DFT results

We ran r2SCAN on intermetallic CoIn [P6/mmm] and found that its theoretical density is 8.15 g/cc, its E_compound − E_competing phases is 20 meV/atom and its DOS at the Fermi level is 0.52 per eV per atom.
We ran r2SCAN on the silver hafnium telluride Ag3HfTe4 [P-43m] and found that its theoretical density is 6.29 g/cc, its E_compound − E_competing phases is 58 meV/atom, its cohesive energy (E_coh) is 3.38 eV atom⁻¹ and its DOS at the Fermi level is 1.08 per eV per atom.